First-principles data

Zr₃Mn₈Ga (P3m1), neutral point defect V_Zr (next to 1 Ga, 12 Mn and 3 Zr), 36-atom simulation cell, with respect to the elemental phases by PBEsol => formation energy 3.8 eV
CaLaAuGe (F4̄3m), neutral point defect Bᵢ, 32-atom simulation cell, with respect to the elemental phases by r²SCAN => formation energy 1.8 eV
Ge₆S₃SeTe₂ (Pm), neutral point defect Te_Se, 48-atom simulation cell, with respect to the elemental phases by PET-OMat-S (machine-learned potential) => formation energy 0.4 eV
CsVP₂S₇ (C2), neutral point defect v_S (site 2 of 4), 33-atom simulation cell, with respect to the elemental phases by r²SCAN+D3(BJ) (remark: doubtful: it includes the strain energy of another functional's geometry) => formation energy 1.5 eV
La₂RhAu₃Zn₄ (P4̄m2), neutral point defect V_Au (4-fold site), 30-atom simulation cell, with respect to the elemental phases by r²SCAN => formation energy 1.3 eV
PdGeS (Pca2₁), neutral point defect S_Pd, 24-atom simulation cell, with respect to the elemental phases by TM (remark: doubtful: it includes the strain energy of another functional's geometry) => formation energy 0.9 eV
ordered Hg₀.₅Zn₀.₅Te (P1), neutral point defect V_Hg (site 2 of 3), 24-atom simulation cell, with respect to the elemental phases by PBEsol => formation energy 1.4 eV
Zr₆PtGe₂ (P31m), neutral point defect V_Zr (4-fold site), 27-atom simulation cell, with respect to the elemental phases by TM (remark: doubtful: it includes the strain energy of another functional's geometry) => formation energy 2.9 eV
Ta₂NbN₃ (P6₃/mmc), neutral point defect V_Ta, 48-atom simulation cell, with respect to the elemental phases by TM (remark: doubtful: it includes the strain energy of another functional's geometry) => formation energy 3.0 eV
Pd₂In (C2/m), neutral point defect V_Pd (next to 6 In and 6 Pd), Pd-rich environment, 36 atoms per supercell by PET-OMAD-S (machine-learned potential) => formation energy 1.4 eV
Cd5HgSe5Te (Cm), neutral Se vacancy (site 5 of 5), 36-atom cell, from the pure elements by r²SCAN => formation energy 2.1 eV
TlSbSe₂ (P1), neutral point defect Sb_Tl (site 1 of 2), 32-atom simulation cell, with respect to the elemental phases by PET-MAD-S 1.6 (machine-learned potential) => formation energy 1.6 eV